Sr on the La site in lanthanum yttrium selenide LaY3Se4 (No. 221) (with 12.5% strontium) was studied in DFT-r2SCAN, where its N(E) within ~0.4 eV of E_F equals 0.506 states/eV per atom.
Within DFT-PBEsol, the (110) chalcopyrite AGS surface (t_film = 10.0 Å) is found to have a surface formation energy of 0.43 J/m^2.
Zn on the Ga site in gallium aluminum nitride GaAlN2 (No. 160) (1 in every 7 substituted) was studied in PBEsol+D3(BJ) (remark: doubtful), where its total spin magnetic moment of the cell equals 0.000 μB and its largest atomic spin magnetic moment equals 0.000 μB.
A two-dimensional crystal of Sn2SeS3 (No. 164) (2-layer stack) was studied in PBE0@PBE, where its theoretical minimum direct band gap equals 2.655 eV.